RaCaScSbO6 in F-43m by GGA-PBEsol (remark: doubtful: the cell and its end members may not have kept one structure) -> alloy formation enthalpy from the Fm-3m parent compounds Ra2ScSbO6 and Ca2ScSbO6 20.15 meV atom⁻¹